compound; space group; system; theory; result
ordered Zr0.5Ti0.5Te2; P2/m; substitutional Bi on the Zr site, substituted fraction x = 1/4; r2SCAN+rVV10; N(E) within ~0.4 eV of EF 0.291 states/eV per atom
V2Co2Au; P4/mbm; neutral vacancy on the Au sublattice, 30-atom cell, chemical potentials of the pure elements; DFT (r2SCAN); formation enthalpy 1.95 eV
MnP-type MoAs; Pnma; -; hybrid DFT (HSE06); theoretical band gap 0.00 eV
Ta6Nb; R-3; neutral vacancy on the Nb sublattice, in the tantalum-rich limit, using a cell of 35 atoms; DFT-PBEsol; formation enthalpy 3.16 eV